At the HSE06 hybrid DFT level, interstitial H near the interface of amorphous HfO2 on amorphous SiO2 (4.0 Å into the amorphous HfO2 from interface 1, bonded to 1 O at charge +2, bonded to 3 Hf at charge -1) (remark: one site in one model; the glass itself may hold the carrier; not converged with the cell's size; this method missed its lab check) shows an ε(+2/+1) − E_VBM, a-HfO2 of 0.09 eV, a thermodynamic transition level (+2/+1), energy below the conduction band minimum of amorphous HfO2 of 5.46 eV, an ε(+2/+1) − E_VBM, a-SiO2 of 0.86 eV and a thermodynamic transition level (+2/+1), energy below the conduction band minimum of amorphous SiO2 of 6.61 eV.